Computed values

* ordered Hf0.5Zr0.5O2 in Pc, #7, complex formed by an Y dopant on a Zr site and a vacant O site, on the O site with 1 Hf + 2 Zr neighbours at a mean 2.11 Å, net spin 0 μB at charge -1 and 1 μB at charge -2, in a metastable form at charge -1: r2SCAN (remark: one charge is never the lowest (negative U); the pair isn't bound at some charges; the host also self-traps holes; such values missed their lab check) emission width at 0 K (hole capture at charge -2) 0.48 eV
* diamond cubic Si in Fd-3m, #227, complex formed by a substitutional Bi impurity and a substitutional S impurity, net spin 0 μB at charge +1 and 1 μB at charge 0: DD-r2SCAN (remark: it has rearranged away from the named sites; such values missed their lab check) emission width at 0 K (electron capture at charge +1) 0.07 eV, emission width at 0 K (hole capture at charge 0) 0.09 eV
* zinc-blende GaP, Zr dopant on a Ga site, net spin 1 μB at charge 0 and 2 μB at charge -1: DD-r2SCAN (remark: such values missed their lab check) emission width at 0 K (electron capture at charge 0) 0.11 eV, emission width at 0 K (hole capture at charge -1) 0.11 eV
* bixbyite In2O3 in Ia-3, Zn on In's site next to interstitial H, on the In site with 6 O neighbours at a mean 2.19 Å, net spin 1 μB at charge +1 and 0 μB at charge 0, in a metastable form at charge +1: HISS (remark: such values missed their lab check) emission width at 0 K (electron capture at charge +1) 0.54 eV
* 4H-SiC in P63mc, #186, complex formed by a B dopant on a C site and a vacant Si site, on the hexagonal site of C and the hexagonal site of Si, net spin 0 μB at charge +1 and 1 μB at charge 0: r2SCAN (remark: one charge is never the lowest (negative U); the same atoms are lower as another defect; the spin is unsure; it has rearranged away from the named sites; such values missed their lab check) emission width at 0 K (hole capture at charge 0) 0.39 eV
* rhombohedral AlLaO3 in R-3c, #167, Cu dopant on an Al site, net spin 2 μB at charge 0 and 1 μB at charge -1: r2SCAN (remark: such values missed their lab check) emission width at 0 K (electron capture at charge 0) 0.52 eV, emission width at 0 K (hole capture at charge -1) 0.48 eV
* beta-Si3N4, Tc dopant on a Si site, net spin 1 μB at charge -2 and 0 μB at charge -3, in a metastable form at charge -2: HISS (remark: one charge is never the lowest (negative U); such values missed their lab check) emission width at 0 K (electron capture at charge -2) 0.52 eV, emission width at 0 K (hole capture at charge -3) 0.54 eV
* alpha-quartz SiO2 in P3221, P on Si's site next to Sn on Si's site, net spin 1 μB at charge 0 and 0 μB at charge -1, in a metastable form at charge -1: HISS (remark: such values missed their lab check) emission width at 0 K (electron capture at charge 0) 0.62 eV, emission width at 0 K (hole capture at charge -1) 0.60 eV
* MgO in Fm-3m, vacancy of O, net spin 0 μB at charge +2 and 1 μB at charge +1: HSE06 (remark: such values missed their lab check) emission width at 0 K (electron capture at charge +2) 0.69 eV, emission width at 0 K (hole capture at charge +1) 0.67 eV
* m-HfO2, complex formed by a Nb dopant on a Hf site and a Si dopant on a Hf site, net spin 1 μB at charge -2 and 2 μB at charge -3: r2SCAN (remark: may be a broken-symmetry spin state; the pair isn't bound at some charges; the host also self-traps holes; such values missed their lab check) emission width at 0 K (hole capture at charge -3) 0.47 eV
* diamond (C), substitutional Zn impurity, net spin 3 μB at charge +1 and 2 μB at charge 0: r2SCAN (remark: the spin is unsure; such values missed their lab check) emission width at 0 K (hole capture at charge 0) 0.25 eV
* β-Ga2O3, complex formed by a Zr dopant on a Ga site and a vacant O site, on the Ga site with 6 O neighbours at a mean 2.00 Å and the O site with 4 Ga neighbours at a mean 2.01 Å, net spin 1 μB at charge +2 and 0 μB at charge +1, in a metastable form at charge +2 and +1: DD-r2SCAN (remark: one charge is never the lowest (negative U); the pair isn't bound at some charges; such values missed their lab check) emission width at 0 K (electron capture at charge +2) 0.50 eV